Computed values

| crystal | symmetry | method | result |
|---|---|---|---|
| monoclinic B1 Bi1 F10 Sr1 | P2₁/c, monoclinic | r2SCAN + SOC | energy separation of the spin-split valence bands 0.00 meV; valence-band spin-splitting coefficient α 0.00 eV Å; conduction-band spin splitting Δc 0.00 meV; conduction-band spin-splitting constant α 0.00 eV Å |
| Rb3TlTe4 | Immm | r2SCAN + SOC | energy separation of the spin-split valence bands 0.00 meV; valence-band spin-splitting coefficient α 0.00 eV Å; conduction-band spin splitting Δc 0.00 meV; conduction-band spin-splitting constant α 0.00 eV Å |
| tetragonal Ce2 Ge1 La1 N5 | I4/mcm, tetragonal | r2SCAN + SOC | energy separation of the spin-split valence bands 0.00 meV; valence-band spin-splitting coefficient α 0.00 eV Å; conduction-band spin splitting Δc 0.00 meV; conduction-band spin-splitting constant α 0.00 eV Å |
| hexagonal I3 Na1 Sr1 | P6̄, hexagonal | r2SCAN + SOC | energy separation of the spin-split valence bands 0.00 meV; conduction-band spin splitting Δc 4 meV |